At the r2SCAN level, the (100) surface plane of trimanganese bis(orthophosphate) in P2_1/c, #14 shows an ionisation energy of 6.12 eV. According to r2SCAN, the (201) surface plane of Sc5ZrC4 in C2/m, #12 has an E_surf of 1.57 J/m2. At the r2SCAN level, NaFe7Co16Sn7P in F-43m shows a maximum magnetic moment on an individual atom of 3.16 Bohr magnetons, a μ_0M of 1.17 T, an unsigned degree of spin polarisation at E_F of 100 % and an energy of the lowest non-ferromagnetic order relative to the ferromagnetic state of 124 meV per magnetic atom. At the r2SCAN+rVV10 level, NdTeF in P4/nmm (face: (0 0 1)) shows an A({001})/A_total from the Wulff construction of 41 %. At the r2SCAN+rVV10 level, the (012) surface plane of Ni4Ge3Si in P2_1/m, #11 (no spin) shows an E_vac − E_F of 4.80 eV. At the r2SCAN level, the (331) surface of Ir2FeGa in Fm-3m shows an E_surf of 2.14 J/m2. According to r2SCAN+rVV10, aluminium antimonate in I4_1md, #109 has a ΔH_f of -2.38 eV per atom. At the r2SCAN+rVV10 level, Ta7Se2S in Cm, #8 shows a volume per atom of 18.1 Å³ per atom. At the r2SCAN level, Nb4ZnC3 in P63/mmc shows a volume per atom of 12.9 Å³ per atom. At the r2SCAN level, the (110) surface plane of La4Pt6O19 in Pn-3, #201 shows an E_surf of 1.26 J/m2. According to r2SCAN+rVV10, CuHgBeAlTe4 in Pc, #7 has a ΔH_f of -0.34 eV per atom. At the r2SCAN level, BaMn4FeGeAs2 in P4/mmm, #123 shows a D_calc of 6.23 g/cm^3, a formation energy ΔE_cp relative to the most competing phases of 88 meV atom⁻¹, an energy of cohesion of 3.77 eV per atom and a density of states at the Fermi level of 0.39 per eV per atom. According to r2SCAN, Ba3AgRu2O9 in P6_3/mmc, #194 has a maximum magnetic moment on an individual atom of 1.27 Bohr magnetons, a μ_0M of 0.00 T, an unsigned degree of spin polarisation at E_F of 0.00 % and an energy of the lowest non-ferromagnetic order relative to the ferromagnetic state of -9 meV per magnetic atom. At the r2SCAN level, Mg4HfSn4GeF30 in P1, #1 shows a D_calc of 4.17 g/cm^3, a formation energy ΔE_cp relative to the most competing phases of 32 meV atom⁻¹ and an energy of cohesion of 4.60 eV per atom. At the r2SCAN level, NbReSi in P-62m shows a shear modulus G of 134 GPa and an E-modulus of 343 GPa. At the r2SCAN+rVV10 level, NaNd12Te14 in Pmma, #51 (no spin) shows a volume per atom of 33.1 Å³ per atom. According to PBEsol, Ca5YGe3 in Imm2, #44 has a D_calc of 3.21 g/cm^3 and a density of states at the Fermi level of 0.52 per eV per atom. According to r2SCAN, Cu2Nb3O10 in Pbcn, #60 (remark: the magnetic order is undecided) has a maximum magnetic moment on an individual atom of 0.89 Bohr magnetons, a μ_0M of 0.21 T, an unsigned degree of spin polarisation at E_F of 100 % and an energy of the lowest non-ferromagnetic order relative to the ferromagnetic state of 0.2 meV per magnetic atom. At the r2SCANh level, Ag4(SO4)Te in P2_13, #198 shows a calculated band gap of 1.82 eV. According to r2SCAN+rVV10, SrCaO2 in R-3m has a volume per atom of 15.3 Å³ per atom. According to r2SCAN+rVV10, Ag2BeSiSeS3 in Pc, #7 has a shear modulus G of 22 GPa and an E-modulus of 61 GPa. According to r2SCAN+rVV10, Zr2O3Se in P4/nmm has a magnetic moment of 0.00 μB/atom. According to r2SCAN, RbSbTeO6 in P-31c, #163 has a volume per atom of 16.9 Å³ per atom. At the r2SCAN+rVV10 level, LiSmS2 in C2/m, #12 shows a compression modulus of 56 GPa.